formula  symmetry  case  method  computed Eg (direct) [eV]
W2Mo2STe7  Pm  -2% uniaxial strain along [100]  r2SCAN meta-GGA  0.891
ordered Sn0.5Ge1.5SiN4  Imm2, orthorhombic  +2% isotropic strain within the (001) plane  GGA-PBEsol  1.922
GeSi2O6  C2, monoclinic  -4.5% equibiaxial strain in (001), other strain components zero  vdW-DF2  4.935
γ-Li3AsO4  Pnma, orthorhombic  -  HSE06@PBE  6.032